Hf-substituted GaN (P63mc, Ga-site dopant fraction 1.39%, dopant density 6.1×10²⁰ cm⁻³), periodic array of neutral dopants, at the undoped r2SCAN lattice, no spin-orbit coupling by LAK on r2SCAN geometries (remark: not checked against measurements) -> free electrons per dopant 1
PtAl2 [Fm-3m], Si on Al's site, rich limits set by the pure elements or spontaneous vacancies, ignoring other compounds by PBEsol on r2SCAN geometries (remark: not checked against measurements) -> Si impurity formation energy in the Pt-rich limit, referenced to bulk Si -1.02 eV, Si impurity formation energy in the Al-rich limit, referenced to bulk Si 0.28 eV
beta-gallium sesquioxide [C2/m, No. 12], oxygen self-interstitial (O_i), net spin 0 μB at charge 0 and 1 μB at charge -1, in a metastable form at charge 0 by r²SCAN (remark: one charge is never the lowest (negative U); this method missed its lab check) -> (0/-1) charge transition level above the VBM 2.37 eV, (0/-1) charge transition level below the CBM 0.66 eV
chromium at the coincidence-lattice interface of copper (111) with the nitrogen-terminated (0001) face of WC-type TaN, one solute atom per 0.66 nm², matched at 4:3 surface cells, rotated by 30°, TaN strained by -0.6% and -0.6% by RPBE (remark: the same calculation in r2SCAN missed its lab check; an idealized interface, with no sites tried inside the TaN; the two sides sheared, so it depends on the coverage; the fracture surfaces are metastable) -> Rice-Wang change in work of separation per solute atom, solute on the Cu fracture surface (negative if embrittling) 1.43 eV
interstitial O near the a-HfO2/a-InGa3Zn2O8 interface, 0.1 Å into the amorphous HfO2 from interface 2, bonded to 1 In + 2 O at charge +2, bonded to 2 Ga + 1 In + 1 Zn at charge -2 by HISS (remark: one site in one model; a metastable level in HSE06; the glass itself may hold the carrier; the defect moves or rebonds away from this site; the same calculation in HSE06 missed its lab check) -> thermodynamic transition level ε(0/-1) relative to the valence band maximum of amorphous InGa3Zn2O8 3.54 eV
clean RuAl(110) surface, surface Ru atom (bonded to H, 6 Al and 4 Ru; level with the adsorbate-free surface's top heavy atom) beside intact adsorbed dicobalt hexacarbonyl tert-butylacetylene, coverage 1.00 per nm² by PBEsol ΔSCF on r2SCAN+rVV10 geometries (remark: its lab check passed, but had no case like this; partly dissociated, with a bond stretched by over 18%; at best metastable, as a reacted form is lower) -> Ru 3d5/2 binding energy shift relative to the substrate peak -0.08 eV
bare Cu(100), C atom (bonded to H, 2 C and Hf; one of 5 alike) of intact adsorbed HfCp(NMe2)3, coverage 0.99 per nm² by r2SCAN ΔSCF on r2SCAN+rVV10 geometries (remark: its lab check passed, but had no case like this; the hole is probably overscreened in this small cell; a charge-transfer final state, so the main line may lie higher) -> C 1s core-level binding energy relative to E_F (calibrated against one experimental peak) 285.50 eV
a bilayer of SnSSe (Se-Sn-S from the bottom) on SnS2 in AbC AcB stacking, sites lettered from the bottom, anions in capitals, strained to a common lattice by HSE06 on r2SCAN+rVV10 geometries (remark: not checked against measurements) -> E_v(Γ) vs. top-surface vacuum level -6.778 eV, fraction of the VBM probability density in layer 1 from the bottom 0.00 %, fraction of the VBM probability density in layer 2 from the bottom 100 %, conduction band edge at M with respect to the vacuum level above the slab -5.336 eV, layer-projected weight of the conduction band minimum (CBM) on layer 1 from the bottom 72 %, layer-projected weight of the conduction band minimum (CBM) on layer 2 from the bottom 28 %
amorphous GaZnO_x (Ga/Zn = 5/1), O atom (neighbours Ga at 1.89 Å (which has 5 O), Ga at 2.00 Å (5 O), Zn at 2.06 Å (5 O), Ga at 2.07 Å (5 O); 3.49 Å from the defect) at interstitial H (charge -1; as H on metal; nearest metals Ga at 1.6 Å, Ga at 2.7 Å, Ga at 3.2 Å, Ga at 3.2 Å and Zn at 3.4 Å) by LAK ΔSCF on r2SCAN geometries (remark: not checked against measurements; a learned potential made the glass; usually not the lowest form at this charge; includes a lasting rearrangement of the glass; without the cell's charged background, about 0.2 eV higher per unit of positive charge) -> E_B(O 1s) − ⟨E_B(O 1s, defect-free film)⟩ -0.77 eV
hydroxylated (001)-oriented monoclinic HfO2 surface with 7.6 × 10¹⁴ bridging OH/cm², band of the Hf-O stretch of OH bonded to three Hf (the lower in wavenumber of 2 such; one mode per cell) at the reacting site before the step O-H* + O-HfCl3* → (O)2HfCl2* + HCl (earlier: HfCl4 binds at O-H and loses Cl as HCl; one surface proton had also moved), 1.1 nm² cell by PBEsol (remark: such values missed their lab check in r2SCAN+rVV10; less sure, as it couples to atoms that were held) -> harmonic frequency 392 1/cm
the reaction SiHI* → SiI* + H* on Co/Si-terminated CoSi2(110) by rev-vdW-DF2 (remark: not checked against measurements) -> reaction energy at infinite separation of the adsorbed species -0.37 eV
CH3 adsorbed on Al-terminated θ-CuAl2(001) precovered with 6.8 I per nm², 1.46 nm² cell by rev-vdW-DF2 (remark: this method missed its lab check on clean surfaces; the surface itself rearranges) -> chemisorption or physisorption energy (negative if bound) -1.43 eV, ΔΔE_ads vs. clean surface (positive = weaker binding) 0.84 eV
Al-site W at the coincidence interface of RuAl(110) on O-terminated α-quartz SiO2(0001), most stable site, one solute atom per 1.26 nm², matched at 10:6 surface cells, rotated by 0°, SiO2 strained by 1.1% and -1% by r²SCAN (remark: an idealized interface, with no sites tried inside the SiO2; the partner has distorted; may not be fully relaxed; the host has moments that may be an artifact; the interface was relaxed in a higher electronic state) -> smallest W-Ru spacing around the W solute 2.46 Å, smallest W-Al spacing around the W solute 2.91 Å, Bader charge of the W solute 0.82 e, Voronoi polyhedral volume of the W solute atom 14.7 Å3
gaseous NbF5(NHMe2), name: (dimethylamine)pentafluoroniobium by ωB97M-V without VV10//ωB97X-D3(BJ) -> magnitude of the dipole moment 5.01 D
Si–N bond-breaking reaction between OH⁻ and a cluster mimicking silicon nitride (Si(NH2)3-NH2) under aqueous conditions, 4 further explicit waters, etchant at 1 mol/L, associative path by B3LYP-D4/C-PCM (remark: this method missed its lab check; ωB97M-V's Si-N barriers are far below those from measured etch rates) -> G(top) − G(bottom) at 25 °C for the two points that set the ωB97M-V barrier 68.7 kJ/mol
TiN(111), with a full layer of NH in the places of the next N, reaction N-H* + ZrCp(NMe2)3 → N-Zr(C5H5)(NMe2)2* + HNMe2 (first ligand exchange), 0.93 nm² cell by RPBE//r2SCAN+rVV10 (remark: r2SCAN+rVV10 missed its lab check on barriers; a lower path may exist; crowded by its periodic images; includes a rearrangement after desorption) -> E_a,overall incl. desorption (largest energy increase from any state to a later one) 3.41 eV